DFT results

monoclinic ScLuSi$_2$O$_7$ (space group C2), -1.5% uniaxial strain along [100] | GGA-PBE | lattice constant a: 6.563 Å | unit-cell edge length b: 8.753 Å | cell parameter along the c axis: 4.765 Å | density: 4.819 g/cm³ | average nearest-neighbor distance ⟨d$_{NN}$⟩: 1.733 Å | d$_{min}$(Lu–first shell): 2.174 Å